a mean-field microkinetic model on RPBE//rev-vdW-DF2 (worse than guessing on published processes) run on thermal ALD of Ir on Ir(211) using Ir(acac)(CO)2 and O3, doses: 10 Pa for 2 s then 100 Pa for 10 s, with 5 s purges, acac: acetylacetonate (remark: this model missed its lab check; every site acts as a step edge in the model; the precursor already loosens a ligand as it lands; the model has no sink for the precursor's carbon, so any that stays limits growth; etching; that may be false, as this functional puts deposition too far uphill; etching may be this functional's error) finished: net growth per cycle of iridium at a deposition temperature of 200 °C = -5.8e+06 atoms/nm², net growth per cycle of iridium at a deposition temperature of 300 °C = -5.3e+06 atoms/nm², net growth per cycle of iridium at a deposition temperature of 400 °C = -4.9e+06 atoms/nm²
a mean-field microkinetic model on RPBE//rev-vdW-DF2 (worse than guessing on published processes) run on thermal atomic layer deposition of IrSi on the silicon-terminated (011) surface of IrSi (lattice constants b < a < c) from Ir(acac)(CO)2 followed by SiH4, doses: 10 Pa for 2 s then 100 Pa for 10 s, with 5 s purges, acac: acetylacetonate (remark: this model missed its lab check; growth from the precursor alone may be false; the precursor already loosens a ligand as it lands; the model has no sink for the precursor's carbon, so any that stays limits growth; saturation is unsure, as dense layers rebuild the surface; self-limited growth, off the film's composition, with solid SiO2 favoured) finished: net growth per cycle of iridium at a deposition temperature of 300 °C = 1.1 atoms/nm², net growth per cycle of silicon at a deposition temperature of 300 °C = 1.8 atoms/nm²